According to v2-sregTM, KNbO3 (P4mm) has a theoretical maximum bandgap in the neighbourhood of the Fermi energy of 1.720 eV and a theoretical energy separation between the highest filled and lowest empty states of 1.720 eV.

According to DFT (LDA), I substituting for S (site 2 of 3) in Li3PS4 (Pmn21) (1 in 16) has a theoretical maximum bandgap in the neighbourhood of the Fermi energy of 1.290 eV and a theoretical energy separation between the highest filled and lowest empty states of 0.267 eV.

According to hybrid DFT (HSE06), a neutral Sb vacancy in Na3Mn2SbO6 (C2/m) (48-atom cell) has a theoretical maximum bandgap in the neighbourhood of the Fermi energy of 2.453 eV, a theoretical energy separation between the highest filled and lowest empty states of 2.453 eV, a net magnetic moment of the simulation cell (spin only) of 1 μ_B and a maximum site-projected spin moment of 4.435 μ_B.

At the optB88-vdW level, Sb_Ag (site 1 of 2) in Ag3AsS4 (Pmn21) (1/12 substitution) shows a theoretical maximum bandgap in the neighbourhood of the Fermi energy of 0.959 eV and a theoretical energy separation between the highest filled and lowest empty states of 0.959 eV.

According to DFT (r2SCAN), SrLaAgSe3 (Cmcm) has a theoretical maximum bandgap in the neighbourhood of the Fermi energy of 1.967 eV and a theoretical energy separation between the highest filled and lowest empty states of 1.967 eV.

According to DFT (LDA), S substituting for O (site 2 of 4) in Sc2ZnO4 (R3m) (1 in 16) has a theoretical maximum bandgap in the neighbourhood of the Fermi energy of 2.630 eV and a theoretical energy separation between the highest filled and lowest empty states of 2.630 eV.

At the hybrid DFT (HSE06) level, Ga_In in InAl4Te7 (Pmn21) (1/4 substitution) shows a theoretical maximum bandgap in the neighbourhood of the Fermi energy of 1.544 eV and a theoretical energy separation between the highest filled and lowest empty states of 0.000 eV.

According to AM05, ordered ZnS0.5Se0.5 (Pm) has a theoretical maximum bandgap in the neighbourhood of the Fermi energy of 1.585 eV and a theoretical energy separation between the highest filled and lowest empty states of 1.585 eV.

At the hybrid DFT (HSE06) level, Se_P (site 3 of 6) in Ga3AlP3As (Pmm2) (1/12 substitution) shows a theoretical maximum bandgap in the neighbourhood of the Fermi energy of 1.486 eV and a theoretical energy separation between the highest filled and lowest empty states of 0.000 eV.

According to DFT (PBEsol), As substituting for O in pyrite-type SnO2 (Pa-3) (1 in 16) has a theoretical maximum bandgap in the neighbourhood of the Fermi energy of 0.498 eV and a theoretical energy separation between the highest filled and lowest empty states of 0.000 eV. Measurements on undoped SnO2 (phase not stated) find a band gap of 3.6 eV (macroscopic bulk).

At the hybrid DFT (HSE06) level, Br_Se in Cd7S5Se2 (I-4m2) (1/4 substitution) shows a theoretical maximum bandgap in the neighbourhood of the Fermi energy of 1.368 eV and a theoretical energy separation between the highest filled and lowest empty states of 0.000 eV.

At the DFT (r2SCAN) level, P_Ga (q = 0) (next to 4 As) in Ga2Al5PAs6 (Cm) (28 atoms per supercell) shows a theoretical maximum bandgap in the neighbourhood of the Fermi energy of 0.631 eV and a theoretical energy separation between the highest filled and lowest empty states of 0.313 eV.

According to HISS, S_Pb (q = 0) (site 3 of 3) in PbCdS2 (P1) (24 atoms per supercell) has a theoretical maximum bandgap in the neighbourhood of the Fermi energy of 1.885 eV and a theoretical energy separation between the highest filled and lowest empty states of 1.885 eV.

According to hybrid DFT (HSE06), Cl_Se (site 2 of 3) in Cd2Zn4S3Se3 (Pm) (1/6 substitution) has a theoretical maximum bandgap in the neighbourhood of the Fermi energy of 1.363 eV and a theoretical energy separation between the highest filled and lowest empty states of 0.000 eV.

According to DD-PBE0, LuAlNb2O8 (P1) has a theoretical maximum bandgap in the neighbourhood of the Fermi energy of 5.681 eV and a theoretical energy separation between the highest filled and lowest empty states of 5.681 eV.

At the hybrid DFT (HSE06) level, TiRuZn (I4mm) shows a theoretical maximum bandgap in the neighbourhood of the Fermi energy of 0.675 eV and a theoretical energy separation between the highest filled and lowest empty states of 0.675 eV.

According to AM05, Sc3Al3N2O6 (C2/m) has a theoretical maximum bandgap in the neighbourhood of the Fermi energy of 2.901 eV and a theoretical energy separation between the highest filled and lowest empty states of 2.901 eV.

According to DD-RSH-CAM, As substituting for S (site 2 of 2) in Sc3InS6 (R3) (1 in 24) has a theoretical maximum bandgap in the neighbourhood of the Fermi energy of 1.573 eV, a theoretical energy separation between the highest filled and lowest empty states of 1.573 eV, a net magnetic moment of the simulation cell (spin only) of 1 μ_B and a maximum site-projected spin moment of 0.356 μ_B.

At the GW (G0W0 from r2SCAN) level, v_Ga (q = 0) in Ga2SSe2 (Imm2) (45 atoms per supercell) shows a theoretical maximum bandgap in the neighbourhood of the Fermi energy of 1.256 eV.

According to HSE12, As_P (q = 0) (site 2 of 6) in In2Ga2P3As (Pm) (32 atoms per supercell) has a theoretical maximum bandgap in the neighbourhood of the Fermi energy of 1.537 eV and a theoretical energy separation between the highest filled and lowest empty states of 1.537 eV.

According to DFT (PBEsol), v_Se (q = 0) (next to 1 Cd and 3 Zn) in MgCdZn6Se8 (P-4m2) (32 atoms per supercell) has a theoretical maximum bandgap in the neighbourhood of the Fermi energy of 1.633 eV and a theoretical energy separation between the highest filled and lowest empty states of 1.633 eV.

At the DFT (r2SCAN) level, MgZn6S7 (R3m) shows a theoretical maximum bandgap in the neighbourhood of the Fermi energy of 2.789 eV and a theoretical energy separation between the highest filled and lowest empty states of 2.789 eV.

According to PBEsol+D3, Si_Ga (site 2 of 3) in ordered Ga0.875Al0.125As (Fmm2) (1/14 substitution) has a theoretical maximum bandgap in the neighbourhood of the Fermi energy of 0.548 eV and a theoretical energy separation between the highest filled and lowest empty states of 0.000 eV.

According to hybrid DFT (HSE06), Cd6SSe4Te (P1) has a theoretical maximum bandgap in the neighbourhood of the Fermi energy of 1.498 eV and a theoretical energy separation between the highest filled and lowest empty states of 1.498 eV.